Simulation summary

| Crystal | Case | Method | Remark | Result |
|---|---|---|---|---|
| [Ce(C₂H₄O₂)(OH)(H₂O)₇]³⁺(aq) + C₂H₃O₂⁻(aq) ⇌ [Ce(C₂H₃O₂)₂(H₂O)₆]²⁺(aq) + 2 H₂O | ligand, in any protonation state: acetate | ωB97M-V/SMD//B3LYP-D4 with no outer waters | this method missed its lab check; the method's mean absolute error on like measurements is 9.3 log units | base-10 logarithm of the binding constant K at 25 °C 14.4; ΔG° of reaction at 25 °C -82.0 kJ mol⁻¹ |
| aqueous-phase reaction of [Sn(NO₃)(H₂O)₃]⁺ with NO₃⁻ giving [Sn(NO₃)₂(H₂O)₂] + H₂O | ligand, in any protonation state: nitrate | DLPNO-CCSD(T)/CBS//B3LYP-D4 plus ωB97M-V/SMD solvation with no outer waters | the same calculation in ωB97M-V/SMD missed its lab check; the method's mean absolute error on like measurements is 9.5 log units | base-10 logarithm of the binding constant K at 25 °C 2.3 |
| ligand exchange reaction [Ce(H₂O)₈]³⁺ + NO₂⁻ → [Ce(NO₂)(H₂O)₇]²⁺ + H₂O in water | ligand, in any protonation state: nitrite | ωB97M-V/C-PCM//B3LYP-D4 with no outer waters | the same calculation in ωB97M-V/SMD missed its lab check | base-10 logarithm of the binding constant K at 25 °C 10.8 |
| [Fe(C₂H₄NO₂)₂(H₂O)₂]⁺(aq) + C₂H₄NO₂⁻(aq) ⇌ [Fe(C₂H₄NO₂)₃](aq) + 2 H₂O | ligand, in any protonation state: glycinate | PBE0-D3(BJ)/SMD//B3LYP-D4 with 12 explicit outer waters | the same calculation in ωB97M-V/SMD missed its lab check; the method's mean absolute error on like measurements is 3.3 log units | base-10 logarithm of the binding constant K at 25 °C 6.5 |
| the aqueous equilibrium [Sn(NH3)(H2O)4]²⁺ + NH3 ⇌ [Sn(NH3)2(H2O)2]²⁺ + 2 H2O | - | ωB97M-V/SMD//B3LYP-D4 with 12 explicit outer waters | this method missed its lab check; the method's mean absolute error on like measurements is 2.5 log units | base-10 logarithm of the binding constant K at 25 °C 4.3; ΔG° of reaction at 25 °C -24.3 kJ mol⁻¹ |
| reaction [Ag(H₂O)₄]⁺ + Br⁻ ⇌ [AgBr(H₂O)₃] + H₂O in aqueous solution | - | r2SCAN-D4/SMD//B3LYP-D4 with 12 explicit outer waters | the same calculation in ωB97M-V/SMD missed its lab check; the method's mean absolute error on like measurements is 2.9 log units | base-10 logarithm of the binding constant K at 25 °C 3.9 |
| the aqueous equilibrium [Cu(C2H3O2)2]⁻ + C2H3O2⁻ ⇌ [Cu(C2H3O2)3]²⁻ | ligand, in any protonation state: acetate | ωB97M-V/SMD//B3LYP-D4 with 12 explicit outer waters | this method missed its lab check; the method's mean absolute error on like measurements is 2.5 log units | base-10 logarithm of the binding constant K at 25 °C 0.4; ΔG° of reaction at 25 °C -2.0 kJ mol⁻¹ |
| aqueous complex formation ([Sr(H₂O)₉]^2+ + C₄H₄O₆^2- = [Sr(C₄H₄O₆)(H₂O)₆] + 3 H₂O) | ligand, in any protonation state: L-tartrate | LC-ωPBE-D3(BJ)/SMD//B3LYP-D4 with no outer waters | the same calculation in ωB97M-V/SMD missed its lab check; the method's mean absolute error on like measurements is 10.4 log units | base-10 logarithm of the binding constant K at 25 °C 5.4 |
| aqueous ligand exchange [Al(H₂O)₆]³⁺ + C₈H₄O₄²⁻ → [Al(C₈H₄O₄)(H₂O)₄]⁺ + 2 H₂O | ligand, in any protonation state: phthalate | PBE0-D3(BJ)/SMD//B3LYP-D4 with 12 explicit outer waters | the same calculation in ωB97M-V/SMD missed its lab check; the method's mean absolute error on like measurements is 3.3 log units | base-10 logarithm of the binding constant K at 25 °C 6.9 |
| formation of [Pd(C₃H₂O₄)₂]²⁻ from [Pd(C₃H₂O₄)(H₂O)₂] and C₃H₂O₄²⁻ with release of 2 H₂O in aqueous solution | ligand, in any protonation state: malonate | r2SCAN-D4/SMD//B3LYP-D4 with 12 explicit outer waters | the same calculation in ωB97M-V/SMD missed its lab check; the method's mean absolute error on like measurements is 2.9 log units | base-10 logarithm of the binding constant K at 25 °C 5.9 |
| displacement of 3 H₂O from [Sn(C₂H₉N₂)(OH)(H₂O)₃]²⁺(aq) by C₂H₈N₂(aq) to form [Sn(C₂H₈N₂)(C₂H₉N₂)(OH)]²⁺(aq) | ligand, in any protonation state: ethylenediamine | r2SCAN-D4/SMD//B3LYP-D4 with no outer waters | the same calculation in ωB97M-V/SMD missed its lab check; the method's mean absolute error on like measurements is 10.1 log units | base-10 logarithm of the binding constant K at 25 °C 11.2 |
| reaction of [Y(H₃SiO₄)(H₂O)₇]²⁺ with H₃SiO₄⁻ in water to give [Y(H₃SiO₄)₂(H₂O)₆]⁺ and H₂O | ligand, in any protonation state: silicate | PBE0-D3(BJ)/SMD//B3LYP-D4 with no outer waters | the same calculation in ωB97M-V/SMD missed its lab check; the method's mean absolute error on like measurements is 10.0 log units | base-10 logarithm of the binding constant K at 25 °C 10.2 |
| the aqueous equilibrium [Ce(H3SiO4)(H2O)7]²⁺ + H3SiO4⁻ ⇌ [Ce(H3SiO4)2(H2O)6]⁺ + H2O | ligand, in any protonation state: silicate | PBE0-D3(BJ)/SMD//B3LYP-D4 with 12 explicit outer waters | the same calculation in ωB97M-V/SMD missed its lab check; the method's mean absolute error on like measurements is 3.3 log units | base-10 logarithm of the binding constant K at 25 °C 2.9 |
| aqueous complexation reaction [Mn(C₃H₄N₂)(H₂O)₅]2+ + C₃H₄N₂ = [Mn(C₃H₄N₂)₂(H₂O)₄]2+ + H₂O | ligand, in any protonation state: imidazole | ωB97M-V/SMD//B3LYP-D4 with 12 explicit outer waters | this method missed its lab check; the method's mean absolute error on like measurements is 2.5 log units | base-10 logarithm of the binding constant K at 25 °C 3.0; ΔG° of reaction at 25 °C -17.3 kJ mol⁻¹ |
| aqueous equilibrium [Ce(H2O)9]⁴⁺ + C2H4O7P2⁴⁻ ⇌ [Ce(C2H5O7P2)(OH)(H2O)4] + 4 H2O | ligand, in any protonation state: 1-hydroxyethane-1,1-diphosphonate | PBE0-D3(BJ)/SMD//B3LYP-D4 with no outer waters | the same calculation in ωB97M-V/SMD missed its lab check; the method's mean absolute error on like measurements is 10.0 log units | base-10 logarithm of the binding constant K at 25 °C 63.9 |
| the aqueous equilibrium [Co(H2O)6]²⁺ + C6H8N3O2⁻ ⇌ [Co(C6H8N3O2)(H2O)3]⁺ + 3 H2O | ligand, in any protonation state: L-histidinate | PBE0-D3(BJ)/SMD//B3LYP-D4 with no outer waters | the same calculation in ωB97M-V/SMD missed its lab check; the method's mean absolute error on like measurements is 10.0 log units | base-10 logarithm of the binding constant K at 25 °C 20.3 |
| reaction [Ag(C₃H₄N₂)(H₂O)₃]⁺ + C₃H₄N₂ ⇌ [Ag(C₃H₄N₂)₂]⁺ + 3 H₂O in water | ligand, in any protonation state: pyrazole | PBE0-D3(BJ)/SMD//B3LYP-D4 with no outer waters | the same calculation in ωB97M-V/SMD missed its lab check; the method's mean absolute error on like measurements is 10.0 log units | base-10 logarithm of the binding constant K at 25 °C 7.8 |
| aqueous complexation reaction [Sn(H₂O)₅]2+ + NH₃ = [Sn(NH₃)(H₂O)₄]2+ + H₂O | - | ωB97M-V/SMD//B3LYP-D4 with 12 explicit outer waters | this method missed its lab check; the method's mean absolute error on like measurements is 2.5 log units | base-10 logarithm of the binding constant K at 25 °C 2.5; ΔG° of reaction at 25 °C -14.6 kJ mol⁻¹ |
| [Cr(C₆H₄O₂)(H₂O)₄]^+ + C₆H₄O₂^2- = [Cr(C₆H₄O₂)₂(H₂O)₂]^- + 2 H₂O (aqueous) | ligand, in any protonation state: catecholate | ωB97M-V/SMD//B3LYP-D4 with no outer waters | this method missed its lab check; the method's mean absolute error on like measurements is 9.3 log units | base-10 logarithm of the binding constant K at 25 °C 31.4; ΔG° of reaction at 25 °C -179.1 kJ mol⁻¹ |
| aqueous-phase reaction of [Fe(C₂H₃O₂)(H₂O)₅]⁺ with C₂H₃O₂⁻ giving [Fe(C₂H₃O₂)₂(H₂O)₄] + H₂O | ligand, in any protonation state: acetate | r2SCAN-D4/SMD//B3LYP-D4 with 12 explicit outer waters | the same calculation in ωB97M-V/SMD missed its lab check; the method's mean absolute error on like measurements is 2.9 log units | base-10 logarithm of the binding constant K at 25 °C 0.3 |
| [Ir(H₂O)₆]³⁺(aq) + C₅H₇O₂⁻(aq) ⇌ [Ir(C₅H₇O₂)(H₂O)₄]²⁺(aq) + 2 H₂O | ligand, in any protonation state: acetylacetonate | PBE0-D3(BJ)/SMD//B3LYP-D4 with 12 explicit outer waters | the same calculation in ωB97M-V/SMD missed its lab check; the method's mean absolute error on like measurements is 3.3 log units | base-10 logarithm of the binding constant K at 25 °C 16.5 |
| aqueous-phase reaction of [Ga(NO₃)₂(H₂O)₄]⁺ with NO₃⁻ giving [Ga(NO₃)₃(H₂O)₃] + H₂O | ligand, in any protonation state: nitrate | PBE0-D3(BJ)/SMD//B3LYP-D4 with 12 explicit outer waters | the same calculation in ωB97M-V/SMD missed its lab check; the method's mean absolute error on like measurements is 3.3 log units | base-10 logarithm of the binding constant K at 25 °C -5.8 |
| aqueous-phase reaction of [Pb(H₃SiO₄)(H₂O)₃]⁺ with H₃SiO₄⁻ giving [Pb(H₃SiO₄)₂(H₂O)₂] + H₂O | ligand, in any protonation state: silicate | ωB97M-V/C-PCM//B3LYP-D4 with no outer waters | the same calculation in ωB97M-V/SMD missed its lab check | base-10 logarithm of the binding constant K at 25 °C 14.7 |
| the aqueous equilibrium [Ru(C2H4NO2)(H2O)4]⁺ + C2H4NO2⁻ ⇌ [Ru(C2H4NO2)2(H2O)2] + 2 H2O | ligand, in any protonation state: glycinate | PBE0-D3(BJ)/SMD//B3LYP-D4 with 12 explicit outer waters | the same calculation in ωB97M-V/SMD missed its lab check; the method's mean absolute error on like measurements is 3.3 log units | base-10 logarithm of the binding constant K at 25 °C 12.6 |
| aqueous complexation reaction [Ni(C₃H₄N₂)₂(H₂O)₄]2+ + C₃H₄N₂ = [Ni(C₃H₄N₂)₃(H₂O)₃]2+ + H₂O | ligand, in any protonation state: imidazole | ωB97M-V/C-PCM//B3LYP-D4 with no outer waters | the same calculation in ωB97M-V/SMD missed its lab check | base-10 logarithm of the binding constant K at 25 °C 4.7 |
| ligand exchange reaction [Ir(H₂O)₆]³⁺ + C₂H₂N₃⁻ → [Ir(C₂H₃N₃)(OH)(H₂O)₄]²⁺ + H₂O in water | ligand, in any protonation state: 1,2,4-triazole | PBE0-D3(BJ)/SMD//B3LYP-D4 with no outer waters | the same calculation in ωB97M-V/SMD missed its lab check; the method's mean absolute error on like measurements is 10.0 log units | base-10 logarithm of the binding constant K at 25 °C 30.2 |
| reaction [Co(C₂H₇NO)(H₂O)₄]³⁺ + C₂H₇NO ⇌ [Co(C₂H₇NO)₂(H₂O)₂]³⁺ + 2 H₂O in aqueous solution | ligand, in any protonation state: ethanolamine | ωB97M-V/SMD//B3LYP-D4 with 12 explicit outer waters plus a DLPNO-CCSD(T) correction found without them | the same calculation in ωB97M-V/SMD missed its lab check; the method's mean absolute error on like measurements is 2.3 log units | base-10 logarithm of the binding constant K at 25 °C 13.9 |
| the aqueous equilibrium [Cu(NO3)2(H2O)4] + NO3⁻ ⇌ [Cu(NO3)3(H2O)2]⁻ + 2 H2O | ligand, in any protonation state: nitrate | r2SCAN-D4/SMD//B3LYP-D4 with no outer waters | the same calculation in ωB97M-V/SMD missed its lab check; the method's mean absolute error on like measurements is 10.1 log units | base-10 logarithm of the binding constant K at 25 °C 3.2 |
| [Au(C₂H₃N₃)(H₂O)₃]³⁺(aq) + C₂H₃N₃(aq) ⇌ [Au(C₂H₃N₃)₂(H₂O)₂]³⁺(aq) + H₂O | ligand, in any protonation state: 1,2,4-triazole | ωB97M-V/SMD//B3LYP-D4 with 12 explicit outer waters plus a DLPNO-CCSD(T) correction found without them | the same calculation in ωB97M-V/SMD missed its lab check; the method's mean absolute error on like measurements is 2.3 log units | base-10 logarithm of the binding constant K at 25 °C 10.5 |
| formation of [Sn(C₆H₄O₂)₂]²⁻ from [Sn(C₆H₄O₂)(H₂O)₂] and C₆H₄O₂²⁻ with release of 2 H₂O in aqueous solution | ligand, in any protonation state: catecholate | ωB97M-V/SMD//B3LYP-D4 with 12 explicit outer waters | this method missed its lab check; the method's mean absolute error on like measurements is 2.5 log units | base-10 logarithm of the binding constant K at 25 °C 10.4; ΔG° of reaction at 25 °C -59.3 kJ mol⁻¹ |
| reaction [Ce(C₅H₇O₂)(H₂O)₆]²⁺ + C₅H₇O₂⁻ ⇌ [Ce(C₅H₇O₂)₂(H₂O)₄]⁺ + 2 H₂O in aqueous solution | ligand, in any protonation state: acetylacetonate | r2SCAN-D4/SMD//B3LYP-D4 with 12 explicit outer waters | the same calculation in ωB97M-V/SMD missed its lab check; the method's mean absolute error on like measurements is 2.9 log units; Ce's f orbital was held fixed, which can move it by several kJ/mol | base-10 logarithm of the binding constant K at 25 °C 8.9 |
| aqueous equilibrium [Ag(C2H4NO2)(H2O)3] + C2H4NO2⁻ ⇌ [Ag(C2H4NO2)2]⁻ + 3 H2O | ligand, in any protonation state: glycinate | ωB97M-V/SMD//B3LYP-D4 with no outer waters | this method missed its lab check; the method's mean absolute error on like measurements is 9.3 log units | base-10 logarithm of the binding constant K at 25 °C 8.7; ΔG° of reaction at 25 °C -49.6 kJ mol⁻¹ |